crystal  space group  system  functional  result  measured
zinc-blende CdTe  F-43m  (110) surface, 9.4 Å film  PBE0@PBE  calculated smallest direct gap 2.743 eV  bulk CdTe (zincblende, F-43m): band gap = 1.56 eV (300 K)
orthorhombic ordered LaNi2Si0.5Ge1.5  Amm2  -  GGA-PBE  ΔH_mix relative to LaNi2Ge2 (I4/mmm) and LaNi2Si2 (I4/mmm) -2.222 meV/atom  -
trigonal CoPtNi  P3m1  Ni-site Cu, 25% Cu-doped  GGA-PBE  electronic DOS in a window of about ±0.4 eV centered on the Fermi energy 1.099 states/eV per atom; spin polarization near E_F -67.25 %; total spin moment per cell 10.19 μB; maximum spin magnetic moment on a single atom 1.835 μB  -
tetragonal Ba3TaTi2O9  P4/mmm  neutral missing O atom (site 4 of 4), 30-atom supercell, referenced to the pure elements  GGA-PBE  defect formation enthalpy ΔH_f 5.8 eV  -
wurtzite AlAs  P63mc  (11-20) surface, 4.0 Å film  HSE  calculated smallest direct gap 2.856 eV  bulk AlAs (F-43m): smallest direct gap = 3.0 eV (approximate)
NbWS2Se2  P-6m2  V substituting for Nb, 1 in 4  PBE+D3(BJ)  lattice parameter a 3.257 Å; unit-cell parameter c 12.39 Å; average distance from the impurity site to the 6 nearest atoms 2.498 Å; volumetric strain based on volume per atom -1.013 %  -
TaNbCN  P3m1  O substituting for N, 25% O  LAK  electronic DOS in a window of about ±0.4 eV centered on the Fermi energy 0.436 states/eV per atom  -
(001)-oriented rutile-type SiO2 surface  -  thickness t = 6.7 Å  HSE06@PBE  ionization potential (IP) 8.4 eV  SiO2 (amorphous): ionisation energy = 9.4 eV